First-principles data

r2SCAN+rVV10 gives the reaction Si-H + HBr → Si-Br + H2 of one molecule with one Si-H bond in hydrogenated amorphous silicon carbide (SiC:H) with 42% H (modelled as Si40C44H60) (at one 1.5 Å bond picked for a low transition state, with the attacked Si bonded to 1 H and 3 C, and the leaving H to 1 Si, in the product) (remark: the glass is a bond-switching model) a Bader charge of the attacked Si of 2.62 e and a Bader charge of the molecule's Br of -0.69 e.
r2SCAN+rVV10 predicts that the reaction Si-C + HCl → Si-Cl + H-C of one molecule with one Si-C bond in amorphous Si-O-C network in which 9% of the atoms are C and none are H (model stoichiometry Si42C10O64) (at one 1.88 Å bond picked for a low product, with the attacked Si bonded to 3 O and 1 C, and the leaving C to 4 Si at angles of 108°, 110° and 128° to the bond, before the molecule comes) (remark: the glass is a bond-switching model) has a Bader charge of the attacked Si of 3.13 e and a Bader charge of the leaving C of -2.72 e.
r2SCAN+rVV10 predicts that the reaction Si-O + HBr → Si-Br + H-O of one molecule with one Si-O bond in non-crystalline SiOₓ of composition x = 1.75 (Si40O70 cell) (at one 1.63 Å bond picked as typical, with the attacked Si bonded to 3 O and 1 Si, and the leaving O to 2 Si at an angle of 147° to the bond, before the molecule comes) (remark: the glass is a bond-switching model) has a Bader charge of the attacked Si of 2.40 e and a Bader charge of the leaving O of -1.64 e.
r2SCAN+rVV10 gives the reaction Si-N + HBr → Si-Br + H-N of one molecule with one Si-N bond in glassy Hf2Si2O5N2 (at one 1.75 Å bond picked for a low transition state and as typical, with the attacked Si bonded to 2 O and 2 N, and the leaving N to 3 Si at angles of 110° and 120° to the bond, in the product) (remark: a learned potential made the glass; other bonds change too; the attacked bond doesn't fully break) a Bader charge of the attacked Si of 3.02 e, a Bader charge of the leaving N of -2.00 e, a Bader charge of the molecule's Br of -0.59 e and a Bader charge of the transferred H of 0.47 e.
r2SCAN+rVV10 gives the reaction Si-N + HCl → Si-Cl + H-N of one molecule with one Si-N bond in silicon-rich hydrogenated amorphous silicon nitride (SiN:H) with 13% H (modelled as Si52N56H16) (at one 1.71 Å bond picked as typical, with the attacked Si bonded to 4 N, and the leaving N to 3 Si at angles of 105° and 117° to the bond, before the molecule comes) (remark: the glass is a bond-switching model) a Bader charge of the attacked Si of 3.08 e and a Bader charge of the leaving N of -2.31 e.
r2SCAN+rVV10 gives the reaction Si-O + H2O → Si-OH + H-O of one molecule with one Si-O bond in glassy TiSi2O6 (at the top of the reaction barrier for one typical bond of 1.61 Å, first shell of 4 O around the attacked Si and 1 Si + 1 Ti around the departing O, whose bond angle is 139°) (remark: a learned potential made the glass; other bonds change too; the attacked bond doesn't fully break; a higher saddle may lie on the way) a Bader charge of the attacked Si of 3.25 e, a Bader charge of the leaving O of -1.43 e, a Bader charge of the molecule's O of -1.42 e and a Bader charge of the transferred H of 0.69 e.
r2SCAN+rVV10 gives the reaction Si-CH3 + HBr → Si-Br + CH4 of one molecule with one Si-CH3 bond in amorphous carbon-doped silicon oxide (SiCOH) with a methyl/Si molar ratio of unity (represented by Si22C22O33H66) (at one 1.84 Å bond picked as typical, with the attacked Si bonded to O at 1.62, O at 1.63, O at 1.63 and C at 1.84 Å, and the leaving C to 3 H and 1 Si at angles of 111°, 111° and 111° to the bond, with the molecule beside it, before it reacts) (remark: the glass is a bond-switching model) a Bader charge of the attacked Si of 3.16 e, a Bader charge of the leaving C of -0.75 e, a Bader charge of the molecule's Br of -0.27 e and a Bader charge of the transferred H of 0.26 e.
r2SCAN+rVV10 predicts that the reaction Si-C + H2S → Si-SH + H-C of one molecule with one Si-C bond in CH2-bridged OSG (SiCOH) with CH2 at 25% of the bridging sites (modeled as Si32C16O48H32) (at the transition state for a single 1.85 Å bond selected for its low TS energy, attacked Si coordinated by 2 O and 2 C, leaving C by 2 H and 2 Si at 106°, 111° and 114° to that bond) (remark: the glass is a bond-switching model) has a Bader charge of the attacked Si of 2.97 e, a Bader charge of the leaving C of -1.16 e, a Bader charge of the molecule's S of -0.52 e and a Bader charge of the transferred H of 0.13 e.